When tetragonal Pd4Te (P-421c) is calculated with PBEsol, the mean density of states in a window of roughly ±0.4 eV centred on EF is 0.456 states/eV per atom, the Hill-averaged shear modulus GH is 30.90 GPa, the Young's modulus (Voigt–Reuss–Hill average) is 86.97 GPa, the elastic stiffness constant C11 is 199.3 GPa, the elastic stiffness constant C12 is 130.3 GPa and the elastic stiffness constant C13 is 147.1 GPa.

When orthorhombic Zr5FePt2(100) (Pbam) (thickness t = 10.7 Å) is calculated with LDA, the mean density of states in a window of roughly ±0.2 eV centred on EF is 0.839 states/eV per atom.

When a neutral Pd vacancy in cubic Pd2ZnIn (Fm-3m) (32-atom simulation cell) is calculated with vdW-DF-C09, the mean density of states in a window of roughly ±0.4 eV centred on EF is 0.328 states/eV per atom.

We ran PBEsol on rhombohedral CuGeAsSe(11-20) (R3m) (thickness t = 3.9 Å) and found that its ionization potential is 5.2 eV.

When trigonal La3In2Ge(10-10) (P-3m1) (thickness t = 4.7 Å) is calculated with vdW-DF3-opt1 (remark: doubtful: it includes the strain energy of another functional's geometry), the specific surface energy is 1.0 J m⁻².

We ran PBEsol on trigonal CoPdNi4(11-20) (P3m1) (thickness t = 7.6 Å) and found that its specific surface energy is 2.3 J m⁻².

When the (11-20) surface of Cd2Zn2S3Se (R3m) (10.0 Å film) is calculated with HSE06, the specific surface energy is 0.4 J m⁻².

When a neutral F interstitial in Ge3PO4F3 (P1) (33-atom cell, from the pure elements) is calculated with HSE06, the formation enthalpy is -1.8 eV.

We ran r2SCAN+rVV10 on orthorhombic MoMn2B4 (Immm) and found that its mean density of states in a window of roughly ±0.4 eV centred on EF is 0.334 states/eV per atom, its spin polarization near the Fermi level is -16.65 % and its maximum atom-resolved spin moment is 2.279 Bohr magnetons.

When monoclinic HfZr2TiO8 (C2/m) is calculated with HSE06, the computed widest gap in the density of states around EF is 4.155 eV and the computed energy gap between occupied and unoccupied states is 4.155 eV.

When a neutral O vacancy (5-fold site) in Sr2CrNbO6 (C2/m) (30-atom cell) is calculated with r2SCAN+rVV10 (remark: not the ground state), the total magnetic moment per cell is 9 Bohr magnetons and the maximum atom-resolved spin moment is 2.792 Bohr magnetons.

When trigonal CdZnTe2 (P3m1) is calculated with PBEsol, the Hill-averaged shear modulus GH is 17.43 GPa, the Young's modulus (Voigt–Reuss–Hill average) is 46.25 GPa, the elastic stiffness constant C11 is 67.35 GPa, the elastic stiffness constant C12 is 33.92 GPa, the elastic stiffness constant C13 is 28.34 GPa and the elastic stiffness constant C33 is 86.71 GPa.